Simulation summary

* ruthenium metal (P63/mmc), self-supporting film (orientation (0001), thickness 1.71 nm), 8 ML thick: RPBE on rescaled r2SCAN geometries g(E_F), electronic density of states per atom at the Fermi level 1.03 states/(eV atom)
* Ru2Al3 (I4/mmm), vacancies created by randomly removing Al atoms, c = 3.0/100 per lattice site, or 5% relative to Al sites only: LDA on PBEsol geometries g(E_F), electronic density of states per atom at the Fermi level 0.41 states/(eV atom)
* NiSi (Pnma), free-standing 0.6 nm diameter [010] nanowire, 8 atoms per repeat, as Ni4Si4: PBEsol on rescaled r2SCAN geometries g(E_F), electronic density of states per atom at the Fermi level 0.743 states/(eV atom)
* Os (P63/mmc), free-standing 1 nm diameter [0001] nanowire, 24 atoms per repeat: PBEsol + non-self-consistent spin-orbit coupling on rescaled r2SCAN geometries (remark: functionals differ widely on its moments) g(E_F), electronic density of states per atom at the Fermi level 1.34 states/(eV atom)
* CuAl (C2/m), vacancies created by randomly removing Al atoms, c = 12.0/100 per lattice site, or 24% relative to Al sites only: LDA on PBEsol geometries (remark: the lattice partly rebuilt itself on relaxing; a cell changed shape, which a film might not allow; not fully relaxed) g(E_F), electronic density of states per atom at the Fermi level 0.27 states/(eV atom)
* copper (Fm-3m), self-supporting film (orientation (111), thickness 1.24 nm), 6 atomic layers thick, top surface covered by an ordered oxygen overlayer at 9 atoms nm⁻²: RPBE on rescaled r2SCAN geometries (remark: functionals differ widely on its moments) Fermi-level DOS normalized per conductor atom 0.381 states/(eV atom)
* Ta (Im-3m), randomly placed P atoms on Ta sites, 3.0 per 100 lattice sites: LDA on PBEsol geometries g(E_F), electronic density of states per atom at the Fermi level 1.2 states/(eV atom)
* elemental silver (Fm-3m), freestanding 0.77-nm-diameter nanowire oriented along the [111] direction, 19 atoms/cell: PBEsol + non-self-consistent spin-orbit coupling on rescaled r2SCAN geometries g(E_F), electronic density of states per atom at the Fermi level 0.328 states/(eV atom)
* rhodium aluminide (Pm-3m), freestanding 0.57-nm-diameter nanowire oriented along the [111] direction, modeled as a periodic Al5Rh5 cell of 10 atoms: PBEsol + non-self-consistent spin-orbit coupling on rescaled r2SCAN geometries broadened density of states at the Fermi level (E_F in the band gap) 0.457 states/(eV atom)
* Al2Ca (Fd-3m), antisite mixing between the sublattices, long-range order parameter S = 0.76, with 1 fully ordered and 0 fully disordered: DFT-PBEsol g(E_F), electronic density of states per atom at the Fermi level 0.50 states/(eV atom), total energy per atom referenced to the perfect lattice 0.132 eV/atom
* iridium (Fm-3m), freestanding 1.23-nm-diameter nanowire oriented along the [100] direction, 32 atoms/cell: PBEsol + non-self-consistent spin-orbit coupling on rescaled r2SCAN geometries g(E_F), electronic density of states per atom at the Fermi level 1.39 states/(eV atom)
* IrAl (Pm-3m), freestanding 0.96-nm-diameter nanowire oriented along the [100] direction, modeled as a periodic Al8Ir8 cell of 16 atoms: PBEsol on rescaled r2SCAN geometries g(E_F), electronic density of states per atom at the Fermi level 0.422 states/(eV atom)
* Mo3Al (Pm-3n), vacancies created by randomly removing Mo atoms, c = 12.0/100 per lattice site, or 16% relative to Mo sites only: r2SCAN on PBEsol geometries g(E_F), electronic density of states per atom at the Fermi level 0.62 states/(eV atom)
* PtSi (Pnma), free-standing 0.72 nm thick (010) film, 4 atomic layers: DFT-r2SCAN g(E_F), electronic density of states per atom at the Fermi level 0.402 states/(eV atom)
* Mo3Si as a non-crystalline solid, liquid-quenched: DFT-PBEsol (remark: not fully relaxed; a learned potential made the glass) total DOS per atom at the Fermi energy 0.72 states/(eV atom), energy above the Pm-3n crystal 0.354 eV/atom
* CuAl2 as a non-crystalline solid, liquid-quenched: LDA on PBEsol geometries (remark: a learned potential made the glass) total DOS per atom at the Fermi energy 0.34 states/(eV atom), energy above the I4/mcm crystal 0.124 eV/atom
* Mo (Im-3m), randomly placed P atoms on Mo sites, 3.0 per 100 lattice sites: DFT-PBEsol g(E_F), electronic density of states per atom at the Fermi level 0.59 states/(eV atom)
* scandium trialuminide (Pm-3m), freestanding 1.55-nm-diameter nanowire oriented along the [110] direction, modeled as a periodic Al48Sc16 cell of 64 atoms: DFT-r2SCAN g(E_F), electronic density of states per atom at the Fermi level 0.423 states/(eV atom)
* niobium trialuminide (I4/mmm), vacancies created by randomly removing Nb atoms, 6.2 point defects per 100 sites of the D0₂₂ lattice, corresponding to 25% of the niobium sites: LDA on PBEsol geometries g(E_F), electronic density of states per atom at the Fermi level 0.28 states/(eV atom)
* titanium disilicide (Fddd), antisite mixing between the sublattices, long-range order parameter S = 0.74, with 1 fully ordered and 0 fully disordered: DFT-PBEsol g(E_F), electronic density of states per atom at the Fermi level 0.46 states/(eV atom), total energy per atom referenced to the perfect lattice 0.205 eV/atom
* WSi2 (I4/mmm), randomly placed P atoms on Si sites, 3.2 per 100 lattice sites, or 5% of the Si sites: DFT-PBEsol g(E_F), electronic density of states per atom at the Fermi level 0.16 states/(eV atom)
* hafnium mononitride (Fm-3m), random distribution of B on the N sublattice, c = 2.9/100 per lattice site, or 6% relative to N sites only: LDA on PBEsol geometries g(E_F), electronic density of states per atom at the Fermi level 0.31 states/(eV atom)
* niobium monophosphide (I41md), freestanding 0.78-nm-diameter nanowire oriented along the [110] direction, modeled as a periodic Nb7P7 cell of 14 atoms: DFT-r2SCAN (remark: magnetic here, unlike the bulk, perhaps spuriously) g(E_F), electronic density of states per atom at the Fermi level 0.402 states/(eV atom)
* tantalum disilicide (P6222), antisite mixing between the sublattices, long-range order parameter S = 0.50, with 1 fully ordered and 0 fully disordered: DFT-PBEsol (remark: the lattice partly rebuilt itself on relaxing; a cell changed shape, which a film might not allow) g(E_F), electronic density of states per atom at the Fermi level 0.41 states/(eV atom), total energy per atom referenced to the perfect lattice 0.384 eV/atom